Simulation summary

[PBEsol ΔSCF on r²SCAN+rVV10 geometries] clean Rh(111), surface Rh atom (bonded to 9 Rh, and to Cl and W of the adsorbate; 0.2 Å above the adsorbate-free surface's top heavy atom) beside intact adsorbed WOCl4, coverage = 1.01/nm2 (remark: its lab check passed, but had no case like this; partly dissociated, with a bond stretched by over 18%; at best metastable, as a reacted form is lower): binding energy of the Rh 3d5/2 photoemission line (zero at the Fermi level, calibrated using one measured line) = 307.04 eV, EB(Rh 3d5/2) − EB(substrate Rh 3d5/2) = -0.18 eV